| compound | space group | functional | remark | effective mass of electrons [m₀] |
|---|---|---|---|---|
| Cs2CaCdSb2 | P-4m2 | mBJ | - | 0.23 |
| monoclinic Ni2GeO6 | C2/m, No. 12 | TM | - | 1.31 |
| tetragonal Cs2NaAsBrCl5 | I4mm, No. 107 | r²SCAN-L | - | 0.59 |
| rhombohedral Y2Ga2AlN5 | R-3m, No. 166 | r²SCAN+rVV10 | - | 0.37 |
| monoclinic Na2HgGeSSe3 | Cm, No. 8 | PBEsol | - | 0.14 |
| Hf2PbSiO8 | Cmm2 | mBJ | - | 0.52 |
| hexagonal RbAlPH | P63mc, No. 186 | optPBE-vdW | - | 0.46 |
| trigonal Al3AsSb2 | P3m1, No. 156 | HSE06 | - | 0.13 |
| Fr2CsBiH2F4 | I4/mmm | r²SCAN+D3(BJ) | - | 1.08 |
| monoclinic Sc3BrCl2I6 | Cm, No. 8 | r²SCAN+D3(BJ) | - | 2.80 |
| tetragonal lithium thioindate (LiInS2) | I4/mcm, No. 140 | TASK | doubtful | 0.54 |
| rhombohedral LiThNTe | R-3m, No. 166 | r²SCAN | - | 0.50 |
| monoclinic Ba2Cu2SSe2 | C2/m, No. 12 | vdW-DF-cx | - | 0.31 |
| orthorhombic Hf2N2Te | Immm, No. 71 | r²SCAN | doubtful | 0.39 |
| trigonal CaInAlCl6 | P312, No. 149 | r²SCAN | - | 0.86 |
| As4O2S2TeSe | Cm | r²SCAN+D3(BJ) | - | 0.35 |
| Mg4S2SeTe | I-42m | r²SCAN+rVV10 | - | 0.29 |
| CsNa2BiBr6 | R3 | PBEsol | - | 1.07 |
| monoclinic CaPbCdO2ICl | Cm, No. 8 | PBEsol | - | 0.77 |
| Li2TeSeO6F2 | Cm | LDA | - | 0.82 |
| monoclinic In4Al3P6Bi | Cm, No. 8 | r²SCAN+D3(BJ)-ATM | - | 0.11 |
| RbK3Na2Sb2 | P3m1 | r²SCAN | - | 0.16 |
| orthorhombic Sc2InAlN4 | Cmmm, No. 65 | r²SCAN | doubtful | 0.34 |
| rhombohedral In2ScAl2N5 | R3m, No. 160 | r²SCAN | - | 0.22 |
| tetragonal Sr2Ca2Sb2S | I4/mmm, No. 139 | LDA (VWN) | - | 0.25 |
| BaZnOSe | P63mc | r²SCAN | - | 0.22 |
| CsKNa2Se2 | P4mm | r²SCAN | - | 0.28 |
| monoclinic GaB3As2PSb | Cm, No. 8 | r²SCAN | doubtful: the gap is so narrow that the bands may be inverted | 1.26 |
| cubic Cs2SrRuO6 | Fm-3m, No. 225 | MN15-L | - | 0.82 |
| monoclinic TlAlPAs | Cm, No. 8 | r²SCAN | - | 0.07 |
| triclinic KNaCdSiS2Se2 | P1, No. 1 | r²SCAN+D3(BJ) | - | 0.25 |
| CaSiTeO6 | P-6c2 | r²SCAN+D3(BJ)-ATM | - | 0.58 |